DFT results

formula	space group	experiment	theory	mass density [g cm⁻³]	cohesive energy [eV per atom]	DOS at EF [per eV per atom]
Ta2N	P-31m	Ta2N (P63/mmc): cohesive energy = 7.98 eV per atom (atomization enthalpy at 298 K, thermochemical cycle); Ta2N (hexagonal, P63/mmc): density = 15600 kg/m³	r2SCAN	15.67	7.94	0.293